Task: estimate the r2SCAN meta-GGA result for Pb3P2Se6 (space group P-3) (-1% uniaxial strain along [1-100]).
Answer: electron effective mass 0.42 m_e

Q: What does HSE06 hybrid DFT give for BeCN2 (space group I-42d) (+1.5% biaxial strain in the (001) plane, other dimensions held)?
A: The electron effective mass is 0.85 m_e.

Q: What does HSE06 hybrid DFT give for NiAs-type magnesium telluride (+2% strain applied along the [11-20] axis)?
A: The electron effective mass is 0.27 m_e.

Q: What does r2SCAN+rVV10 give for MoW3Te8 (space group Imm2) (remark: doubtful)?
A: The electron effective mass is 0.47 m_e.

Task: estimate the vdW-DF-cx result for Sr2MgH6 (space group P-3m1) (+2% uniaxial strain along [11-20]) (remark: doubtful).
Answer: electron effective mass 0.41 m_e

Q: What does r2SCAN meta-GGA give for Au<sub>5</sub>ScS<sub>4</sub> (space group P-1)?
A: The electron effective mass is 0.33 m_e.

Q: What does r2SCAN meta-GGA give for ZrSi<sub>5</sub>C<sub>6</sub> (space group P-4m2)?
A: The electron effective mass is 0.89 m_e.

Q: What does rev-vdW-DF2 give for La<sub>2</sub>CAt<sub>2</sub> (space group P-3m1) (remark: doubtful: the gap is so narrow that the bands may be inverted)?
A: The electron effective mass is 0.50 m_e.

Task: estimate the mTASK result for Si<sub>4</sub>AsN<sub>3</sub>O<sub>2</sub> (space group Cc) (P1 ordered phase, 31% dissimilar pairs).
Answer: electron effective mass 2.17 m_e

Task: estimate the r2SCAN meta-GGA result for AlBiO3 (space group C2/m) (-2% biaxial strain in the (001) plane).
Answer: electron effective mass 0.72 m_e

Task: estimate the DFT-LDA result for NiAs-type baria (space group P6<sub>3</sub>/mmc) (-3% biaxial strain parallel to (10-10), zero out-of-plane strain).
Answer: electron effective mass 0.48 m_e
As measured, unstrained BaO (phase not stated) has an electron mass of 0.59 m_e (600 K, Hall mobility).

Q: What does GFN1-xTB (tight binding) give for W<sub>2</sub>MoSe<sub>6</sub> (space group P-6m2) (under 2 GPa pressure)?
A: The electron effective mass is 0.74 m_e.

Q: What does HSE06 hybrid DFT give for CSe2 (space group Pa-3) (at 1 GPa)?
A: The electron effective mass is 1.44 m_e.

Q: What does HSE06+D3(BJ) give for C<sub>26</sub>H<sub>12</sub>Se<sub>8</sub> (space group P-1)?
A: The electron effective mass is 2.94 m_e.

Q: What does SG4 give for MgPb<sub>4</sub>SSe<sub>4</sub> (space group I4/m) (under biaxial strain of -0.5% in the (001) plane)?
A: The electron effective mass is 0.19 m_e.

Q: What does r2SCAN+rVV10 give for Si4H8N2S2 (space group C2/c) (-2% biaxial strain in the (100) plane)?
A: The electron effective mass is 1.46 m_e.

Task: estimate the r2SCAN meta-GGA result for Cu4InGaAl2S8 (space group Amm2, no. 38) (-1% axial strain in the [100] direction).
Answer: electron effective mass 0.22 m_e

Q: What does EV93 give for Al4Bi2GaInSb4 (space group Cm)?
A: The electron effective mass is 0.03 m_e.

Q: What does SOGGA11 give for wurtzite ZnSe (space group P63mc) (+3% uniaxial strain along [11-20], other dimensions held)?
A: The electron effective mass is 0.14 m_e.
As measured, unstrained ZnSe (zincblende, F-43m) has an electron mass of 0.14 m_e.

Task: estimate the HSE06+D3 result for C<sub>22</sub>H<sub>24</sub>S<sub>2</sub> (space group P-1) (under 2 GPa pressure).
Answer: electron effective mass 4.25 m_e

Task: estimate the DFT (PBEsol) result for ordered PbS<sub>0.5</sub>Te<sub>0.5</sub> (space group R3m) (under biaxial strain of +1% in the (0001) plane) (remark: doubtful).
Answer: electron effective mass 0.13 m_e

Task: estimate the DFT (PBEsol) result for inverse spinel dimagnesium titanate (space group Imma) (under biaxial strain of +3% in the (010) plane).
Answer: electron effective mass 1.27 m_e

Task: estimate the HSE06 hybrid DFT result for germanium ditelluride (space group P4<sub>1</sub>2<sub>1</sub>2).
Answer: electron effective mass 0.54 m_e

Task: estimate the rev-vdW-DF2 result for sulfur(VI) oxide (space group P2<sub>1</sub>/c).
Answer: electron effective mass 0.82 m_e

Q: What does rVV10 give for C11H15CuCl2N2O2 (space group P1) (on the lattice of C11H15AuCl2N2O2) (remark: doubtful: the cell isn't fully relaxed)?
A: The electron effective mass is 5.94 m_e.

Task: estimate the DFT (PBEsol) result for carborundum (space group P3m1).
Answer: electron effective mass 0.34 m_e
When SiC (phase not stated) is measured, the electron mass is 0.6 m_e (mean value).

Task: estimate the r2SCAN+rVV10 result for Ca<sub>3</sub>In<sub>2</sub>O<sub>6</sub> (space group I4/mmm).
Answer: electron effective mass 0.33 m_e

Task: estimate the HSE06 hybrid DFT result for MgHgZn<sub>2</sub>TeSe<sub>3</sub> (space group Cm).
Answer: electron effective mass 0.13 m_e

Q: What does TASK give for Sr2AsI (space group R-3m)?
A: The electron effective mass is 0.46 m_e.

Task: estimate the DFT (PBEsol) result for diindium trioxide (space group C2/m) (under 2 GPa pressure).
Answer: electron effective mass 0.12 m_e
In the lab, In2O3 (Ia-3) at ambient pressure shows an electron mass of 0.3 m_e (crystalline).

Q: What does rVV10 give for C14H8Se2 (space group P21/c) (on the lattice of C14H8S2)?
A: The electron effective mass is 1.89 m_e.

Task: estimate the r2SCAN meta-GGA result for HfWO<sub>5</sub> (space group C2/m) (+0.5% strain applied along the [001] axis) (remark: doubtful).
Answer: electron effective mass 1.32 m_e